{"formula": "Hf₈Si", "sg": "I4/mmm, tetragonal", "case": "vanadium atom occupying a Hf lattice site (next to 10 Hf and 2 Si), 1-in-24 replacement", "xc": "r²SCAN", "substitution energy [eV]": 0.64}
{"formula": "Ge₁₂Si₃Sn", "sg": "Pm, monoclinic", "case": "P atom occupying a Ge lattice site (site 9 of 12), 1-in-24 replacement", "xc": "SCAN+rVV10", "remark": "doubtful: it includes the strain energy of another functional's geometry", "substitution energy [eV]": 0.48}